When Ti2CoCu (space group P4/mmm) is calculated with SevenNet-0 (machine-learned potential), the volume is 13.7 Å³/atom.

We ran DFT-PBEsol on rhombohedral GST-124 (space group R3̄m) (under uniaxial strain of -0.75% in the [11̄00] direction) and found that its volume is 28.8 Å³/atom.